Computed values

L12-ordered CrPt3, germanium-for-platinum substitution (Ge_Pt), 8.33% Ge by r2SCAN meta-GGA => density of states within about 0.4 eV of the Fermi level 0.831 states/eV per atom, spin polarisation near the Fermi level 65.58 %, net spin moment of the cell 13.08 μB, largest spin moment on one atom 3.298 μB
BaCo2N2 [I4/mcm, No. 140], oxygen-for-nitrogen substitution (O_N), 1 in 12 by SOGGA11 => density of states within about 0.4 eV of the Fermi level 0.366 states/eV per atom
Bi3As2Se2 [P-1, No. 2] by r2SCAN meta-GGA => density of states within about 0.4 eV of the Fermi level 0.284 states/eV per atom
ZrTa2AlC2 [P63/mmc], neutral C vacancy, 48-atom cell by DFT (PBEsol) (remark: doubtful: the average over energy may be far from the value at the Fermi level itself, and can even change the other way) => density of states within about 0.4 eV of the Fermi level 0.295 states/eV per atom
Sr2CaAg2Al7 [C2/m], Zn substituting for Al (6-fold site), 1 in 21 by DFT (PBEsol) => density of states within about 0.4 eV of the Fermi level 0.416 states/eV per atom
LuPdSi [Fdd2, No. 43] by DFT (PBEsol) (remark: doubtful: it relaxed to a cell whose proportions differ from the given one's by over 8%) => density of states within about 0.4 eV of the Fermi level 0.583 states/eV per atom
A15 Mo3Ir, hafnium-for-molybdenum substitution (Hf_Mo), 16.7% Hf by r2SCAN meta-GGA => density of states within about 0.4 eV of the Fermi level 0.946 states/eV per atom
VPt4Ni3 [I4/mmm, No. 139] by HSE06 hybrid DFT => density of states within about 0.4 eV of the Fermi level 0.262 states/eV per atom, spin polarisation near the Fermi level -24.59 %, largest spin moment on one atom 1.346 μB
Al8C3N4 [R-3m, No. 166], fluorine-for-nitrogen substitution (F_N) (site 2 of 2), 1 in 12 by HSE12s => density of states within about 0.4 eV of the Fermi level 0.059 states/eV per atom
VPtGa [Cmcm] by rMS-RPBEl => density of states within about 0.4 eV of the Fermi level 0.572 states/eV per atom, largest spin moment on one atom 1.820 μB
WPd4 [R-3m] by BEEF-vdW => density of states within about 0.4 eV of the Fermi level 1.131 states/eV per atom
Sc2Ag3 [I4/mmm, No. 139], neutral missing scandium atom (v_Sc), 25-atom cell by HSE06 hybrid DFT => density of states within about 0.4 eV of the Fermi level 0.492 states/eV per atom
IrCo2Ga [F-43m] by r2SCAN meta-GGA => density of states within about 0.4 eV of the Fermi level 0.726 states/eV per atom, spin polarisation near the Fermi level -57.72 %, largest spin moment on one atom 1.951 μB
Ti5Al11 [P4mm, No. 99] by TM => density of states within about 0.4 eV of the Fermi level 0.464 states/eV per atom
MoSn3S4Te4 [Cm, No. 8], bismuth-for-tellurium substitution (Bi_Te) (4-fold site), 1 in 8 by HSE06 hybrid DFT (remark: doubtful: the cells may differ in a second way, such as a distortion that only some of them made, so their differences needn't come from the stated change) => density of states within about 0.4 eV of the Fermi level 0.269 states/eV per atom
molybdenum phosphide [P3m1, No. 156] by v2-sregTM => density of states within about 0.4 eV of the Fermi level 0.413 states/eV per atom
Rh5Ge2Si [Pbam, No. 55] by AM05 => density of states within about 0.4 eV of the Fermi level 0.520 states/eV per atom
SrCaPd2P2 [Pmm2, No. 25] by WC => density of states within about 0.4 eV of the Fermi level 0.445 states/eV per atom
AuCuSn3 [P-1], neutral Sn vacancy (5-fold site), 30-atom cell by HSE06 hybrid DFT => density of states within about 0.4 eV of the Fermi level 0.358 states/eV per atom
CoPt3Ni2 [C2/m, No. 12], neutral cobalt on the nickel site (Co_Ni) (site 2 of 3), 36-atom cell by r2SCAN meta-GGA (remark: doubtful: the cells may be in different spin or electronic states, so their differences needn't come from the stated change) => density of states within about 0.4 eV of the Fermi level 0.902 states/eV per atom, spin polarisation near the Fermi level -60.09 %
Sn4PbHgSe6 [C2/m, No. 12] by r2SCAN meta-GGA => density of states within about 0.4 eV of the Fermi level 0.228 states/eV per atom, energy of mixing from Sn5HgSe6 and Pb5HgSe6 in the C2/m structure 3.943 meV/atom
Sc4P3Te [P63/mmc], Ta substituting for Sc (3-fold site), 12.5% Ta by WC => density of states within about 0.4 eV of the Fermi level 0.339 states/eV per atom
ZrNiCuAl [F-43m, No. 216], gold-for-copper substitution (Au_Cu), 1 in 8 by HISS => density of states within about 0.4 eV of the Fermi level 0.304 states/eV per atom
Zr6NiSi5 [Amm2, No. 38], middle pair by HISS => density of states within about 0.4 eV of the Fermi level 0.423 states/eV per atom
MgY3Ag4 [P4/mmm, No. 123] by rev-vdW-DF2 => density of states within about 0.4 eV of the Fermi level 0.770 states/eV per atom
Mn2Fe3Pt3Ni8 [Pm, No. 6], molybdenum-for-manganese substitution (Mo_Mn) (next to 1 Fe, 1 Mn, 8 Ni and 2 Pt), 1 in 4 by DFT (PBEsol) => density of states within about 0.4 eV of the Fermi level 0.984 states/eV per atom, spin polarisation near the Fermi level -23.86 %, net spin moment of the cell 35.52 μB, largest spin moment on one atom 3.340 μB
MnFe5Ni4 [P4/mmm, No. 123] by r2SCAN meta-GGA => density of states within about 0.4 eV of the Fermi level 0.578 states/eV per atom, spin polarisation near the Fermi level -53.82 %, largest spin moment on one atom 3.523 μB
Mg4La5Al [P4/mmm] by HSE03 => density of states within about 0.4 eV of the Fermi level 0.859 states/eV per atom
Pt3Ag2 [R-3m, No. 166], neutral missing silver atom (v_Ag), 35-atom cell by r2SCAN meta-GGA => density of states within about 0.4 eV of the Fermi level 0.796 states/eV per atom
zirconium monosulfide [P4/nmm, No. 129] by optB86b-vdW => density of states within about 0.4 eV of the Fermi level 0.616 states/eV per atom
Mg2TiPd9 [P4/mmm, No. 123] by rev-vdW-DF2 => density of states within about 0.4 eV of the Fermi level 0.842 states/eV per atom
SrAgGe3 [I4mm] by r2SCAN meta-GGA => density of states within about 0.4 eV of the Fermi level 0.275 states/eV per atom